First-principles data

[r2SCAN] La2Be2O5 (C2/c) (remark: without LO-TO splitting): top zone-centre optical mode = 831 cm-1
[r2SCAN+rVV10] ordered Mg0.5Hg0.5Se (P-4m2, no. 115): volume = 27 Å3/atom
[r2SCAN] BLiO4Ti (P3c1, no. 158): density ρ = 2.68 g cm⁻³, cohesion energy = 6.15 eV atom⁻¹
[r2SCAN+rVV10] SbTe3Tl3 (R3m, no. 160): frequency of the lowest Γ-point optical mode = -12 cm-1, highest phonon frequency at Γ with the non-analytical term correction = 170 cm-1